First-principles data

According to AM05, NiAs-type BaO (P6_3/mmc) (+1% isotropic strain within the (10-10) plane) has an energy relative to the unstrained structure of 1.786 meV atom⁻¹ and an average of the two in-plane principal stresses (tension taken as positive) of 1.379 GPa.
According to AM05, BiCaN (Pmmn) (remark: doubtful) has a mean density of states in a window of roughly ±0.2 eV centred on E_F of 0.160 states/eV per atom.